N$_{2}$H$_{4}$(a) → 2 NH$_{2}$(a) over Ru(10$\bar{1}$1)
functional: RPBE//rev-vdW-DF2
activation energy (E$_{a}$) relative to the adsorbed reactant state: 0.43 eV
E$_{TS}$ − E(gas-phase reactant): -0.54 eV

the reaction SiH2Cl2* → SiHCl2* + H* on Si-terminated Mo5Si3(110)
functional: r2SCAN+rVV10//rev-vdW-DF2
remark: the same calculation in rev-vdW-DF2 missed its lab check; the barrier may be too low, as DFT didn't follow the whole path; it probably has a faster way to split
activation energy (E$_{a}$) relative to the adsorbed reactant state: 0.01 eV
E$_{TS}$ − E(gas-phase reactant): -1.49 eV

reaction Rh(cod)(Cp)* → Rh(cyclo[CH2CH2CHCHCH2CHCHCH])(Cp)* + H* on Rh(111) precovered with 5.1 H per nm², 1.57 nm² cell, cod: 1,5-cyclooctadiene
functional: r2SCAN+rVV10//rev-vdW-DF2
remark: the same calculation in rev-vdW-DF2 missed its lab check on clean surfaces' barriers; the slab's lower magnetic state isn't used
activation energy (E$_{a}$) relative to the adsorbed reactant state: 0.87 eV
ΔΔE_TS (covered − clean, each vs. gas phase): 0.02 eV

elementary step SiOH* + * → OH* + Si* on Mo(110)
functional: r2SCAN+rVV10//rev-vdW-DF2
remark: the same calculation in rev-vdW-DF2 missed its lab check
activation energy (E$_{a}$) relative to the adsorbed reactant state: 0.96 eV

C–H cleavage step CH(a) → C(a) + H(a) on the Ir(111) facet precovered by CH at a surface density of 7.8 per nm², in-plane cell area 1.03 nm²
functional: optB88-vdW//rev-vdW-DF2
remark: the same calculation in rev-vdW-DF2 missed its lab check on clean surfaces' barriers
activation energy (E$_{a}$) relative to the adsorbed reactant state: 1.36 eV
reverse activation energy relative to the separately adsorbed products: 0.46 eV
ΔΔE_TS (covered − clean, each vs. gas phase): 0.85 eV

bond scission in Mo(HF)NF$_{2}$* to give MoNF$_{2}$* and HF* on a β-Mo$_{2}$N(001) slab terminated by Mo and N atoms
functional: optB88-vdW//rev-vdW-DF2
remark: the same calculation in rev-vdW-DF2 missed its lab check
activation energy (E$_{a}$) relative to the adsorbed reactant state: 0.28 eV

Ti(NH)Cl$_{4}$(ads) → TiCl$_{4}$(ads) + NH(ads) on mixed-terminated (N/Ti) TiN(100)
functional: r2SCAN+rVV10//rev-vdW-DF2
remark: the same calculation in rev-vdW-DF2 missed its lab check; the barrier may be too low, as DFT didn't follow the whole path
activation energy (E$_{a}$) relative to the adsorbed reactant state: 2.13 eV

elementary step SiHCl$_{3}$* + * → SiCl$_{3}$* + H* on Co(0001)
functional: optB88-vdW//rev-vdW-DF2
remark: the same calculation in rev-vdW-DF2 missed its lab check; the path may rise further; it probably has a faster way to split; only an estimate, as no saddle converged; further bonds break past the saddle
activation energy (E$_{a}$) relative to the adsorbed reactant state: 0.46 eV
E$_{TS}$ − E(gas-phase reactant): -0.08 eV

elementary step CH$_{2}$C* → CHC* + H* at the Al/Ir-terminated (110) surface of IrAl
functional: r2SCAN+rVV10//rev-vdW-DF2
remark: the same calculation in rev-vdW-DF2 missed its lab check
activation energy (E$_{a}$) relative to the adsorbed reactant state: 0.98 eV

SiHF* -> SiF* + H* on δ-Ni$_{2}$Si(100) with Ni termination, in the b < a < c setting
functional: optB88-vdW//rev-vdW-DF2
remark: the same calculation in rev-vdW-DF2 missed its lab check
activation energy (E$_{a}$) relative to the adsorbed reactant state: 0.27 eV

reaction Ti(N(CH3)2)(Cp)* → Ti(N(CH3)2)* + (Cp)* on Al-terminated γ-TiAl(110)
functional: r2SCAN+rVV10//rev-vdW-DF2
remark: the same calculation in rev-vdW-DF2 missed its lab check; the energy of spin polarization is rev-vdW-DF2's; the slab's lower magnetic state isn't used
activation energy (E$_{a}$) relative to the adsorbed reactant state: 2.35 eV

surface reaction SiCl$_{2}$I$_{2}$(a) → SiCl$_{2}$I(a) + I(a) on the Si termination of hexagonal MoSi$_{2}$(10$\bar{1}$1)
functional: rev-vdW-DF2
remark: this method missed its lab check; the surface itself rearranges
activation energy (E$_{a}$) relative to the adsorbed reactant state: 0.43 eV
E$_{TS}$ − E(gas-phase reactant): -0.22 eV

WO(CH$_{3}$)F$_{3}$* fragmentation step giving WOF$_{3}$* + CH$_{3}$* on an W(110) slab
functional: r2SCAN+rVV10//rev-vdW-DF2
remark: the same calculation in rev-vdW-DF2 missed its lab check
activation energy (E$_{a}$) relative to the adsorbed reactant state: 0.54 eV